| crystal | symmetry | system | functional | remark | electronic DOS in a window of about ±0.4 eV centered on the Fermi energy [states/eV per atom] |
|---|---|---|---|---|---|
| InIr2Sr2Si | P4mm | neutral Ir_In defect, 24 atoms per supercell | HSE | doubtful: the average over energy may be far from the value at the Fermi level itself, and can even change the other way | 0.287 |